Computed values

| compound | symmetry | system | theory | remark | result |
|---|---|---|---|---|---|
| Mo | Im-3m | S solute substituting for Mo at the screw dislocation with Burgers vector 1/2⟨111⟩, slip vector 1/2⟨111⟩, line sense along ⟨111⟩, one defect per 8.1 Å of dislocation length | PBEsol | the same calculation in r2SCAN missed its lab check in other metals | defect–dislocation binding energy, positive for attraction 1.04 eV |
| Nb | Im-3m | Si on Nb's site at the 1/2⟨111⟩ screw dislocation, Burgers vector 1/2⟨111⟩, line along ⟨111⟩, one defect per 8.5 Å of line | r²SCAN on PBEsol geometries | this method missed its lab check in other metals | defect–dislocation binding energy, positive for attraction 0.25 eV |
| Si | Fd-3m | interstitial B at the Lomer edge dislocation, Burgers vector 1/2⟨110⟩, line along ⟨110⟩, glide plane (001), core structure: 5/7 ring, one defect per 15.4 Å of line | r2SCAN | this method missed its lab check; the crystal between the cell's cores is strongly sheared | binding energy to the dislocation (positive = attractive) for a mid-gap Fermi level, charge state -1 at the core and +1 in the bulk 1.78 eV; binding energy to the dislocation in charge state +1 (positive = attractive) 1.38 eV; binding energy to the dislocation in charge state 0 (positive = attractive) 1.95 eV; binding energy to the dislocation in charge state -1 (positive = attractive) 2.28 eV |
| Ta | Im-3m | substitutional Mn (Ta site) at the 1/2⟨111⟩ dislocation of edge character, dislocation with b = 1/2⟨111⟩ lying along ⟨112⟩ in the (110) slip plane, defect–image distance 8.0 Å along the line | r²SCAN on PBEsol geometries | this method missed its lab check | defect–dislocation binding energy, positive for attraction 0.71 eV |
| SiC | P63mc | C-site N impurity at the basal 90° Shockley partial dislocation with Si core, 4H polytype, Burgers vector 1/3⟨1-100⟩, line along ⟨11-20⟩, glide plane (0001), core structure: glide set, with the double-period reconstruction, one defect per 12.3 Å of line | HSE06 on r²SCAN geometries | the same calculation in r2SCAN missed its lab check in Si | binding energy to the dislocation in charge state +1 (positive = attractive) 0.35 eV |
| Ru | P63/mmc | Ti_Ru at the prismatic ⟨a⟩ edge dislocation, slip vector 1/3⟨11-20⟩, slip plane (1-100), dislocation line parallel to [0001], linear defect density 1 per 8.5 Å | PBEsol | the same calculation in r2SCAN missed its lab check in other metals | defect–dislocation binding energy, positive for attraction 1.15 eV |
| Cu | Fm-3m | H_i at the pure edge dislocation, b = (1/2)⟨110⟩,, dislocation with b = 1/2⟨110⟩ lying along ⟨112⟩ in the (111) slip plane, defect–image distance 8.7 Å along the line | r²SCAN on PBEsol geometries | this method missed its lab check | defect–dislocation binding energy, positive for attraction 0.13 eV |
| GaAs | F-43m | Ga vacancy at the As-core 90° Shockley partial, Burgers vector 1/6⟨112⟩, line along ⟨110⟩, glide plane (111), core structure: glide set, with the double-period reconstruction, one defect per 16.0 Å of line | HSE06 on r²SCAN geometries | the same calculation in r2SCAN missed its lab check in Si; includes the potential of a charged line, which depends on the cell | binding energy to the dislocation (positive = attractive) at a Fermi level 0.25 eV above the VBM 1.51 eV; binding energy to the dislocation (positive = attractive) at a Fermi level 1.11 eV above the VBM 1.99 eV |
| W | Im-3m | Nb on W's site at the 1/2⟨111⟩ screw dislocation, Burgers vector 1/2⟨111⟩, line along ⟨111⟩, one defect per 8.2 Å of line | PBEsol | the same calculation in r2SCAN missed its lab check; only the best place tried, as it's hardly bound or is repelled | defect–dislocation binding energy, positive for attraction 0.02 eV |
| Co | P63/mmc | Mo at an Co lattice site, (0001)⟨11-20⟩ edge dislocation,, dislocation with 1/3⟨11-20⟩ Burgers vector on the (0001) slip plane, line parallel to ⟨1-100⟩, supercell length 8.7 Å per defect along the line | RPBE | the same calculation in r2SCAN missed its lab check in other metals | defect–dislocation binding energy, positive for attraction 0.13 eV |
| AlN | P63mc | iron on the aluminum sublattice at a threading edge dislocation with b = 1/3⟨11-20⟩, Burgers vector 1/3⟨11-20⟩, line along [0001], glide plane (1-100), core structure: 4 ring, one defect per 10.0 Å of line | dielectric-dependent r²SCAN hybrid on r²SCAN geometries | the same calculation in r2SCAN missed its lab check in Si; the clean core has a lower form, which was corrected for; the core shifts or is rebuilt, so it depends on the defects' spacing | binding energy to the dislocation (positive = attractive) for a mid-gap Fermi level, charge state -1 at the core and 0 in the bulk 1.04 eV |
| Rh | Fm-3m | substitutional Mg (Rh site) at the 1/2⟨110⟩ dislocation of edge character, dislocation with b = 1/2⟨110⟩ lying along ⟨112⟩ in the (111) slip plane, defect–image distance 9.3 Å along the line | RPBE on PBEsol geometries | the same calculation in r2SCAN missed its lab check in other metals | defect–dislocation binding energy, positive for attraction 0.45 eV |
| GaN | P63mc | Mg_i at the threading screw dislocation (b = c), screw dislocation, b = [0001], line parallel to b, lowest-energy core configuration found, 1 defect per 10.4 Å of dislocation length | dielectric-dependent r²SCAN hybrid on r²SCAN geometries | the same calculation in r2SCAN missed its lab check in Si; the core shifts or is rebuilt, so it depends on the defects' spacing | binding energy to the dislocation (positive = attractive) for a mid-gap Fermi level, charge state 0 at the core and +2 in the bulk 2.56 eV |
| Ge | Fd-3m | undissociated screw dislocation with interstitial Cu at its core,, Burgers vector 1/2⟨110⟩, line along ⟨110⟩, core structure: glide set, reconstructed with a double period, one defect per 16.1 Å of line | HSE06 on r²SCAN geometries | the same calculation in r2SCAN missed its lab check in Si; the clean core has a lower form, which was corrected for; an electronic state is unsure | binding energy to the dislocation in charge state +1 (positive = attractive) 0.60 eV |
| Ir | Fm-3m | substitutional P (Ir site) at the 1/2⟨110⟩ dislocation of edge character, dislocation with b = 1/2⟨110⟩ lying along ⟨112⟩ in the (111) slip plane, defect–image distance 9.4 Å along the line | RPBE on PBEsol geometries | the same calculation in r2SCAN missed its lab check in other metals | defect–dislocation binding energy, positive for attraction 2.97 eV |